Computed values

1. Ag1 Li2 Sb1 (F-43m, #216): r2SCAN+rVV10 lowest optical vibration at Γ 111 cm⁻¹, highest vibration at Γ, with the longitudinal shift 312 cm⁻¹, mean frequency of the polar vibrations 157 cm⁻¹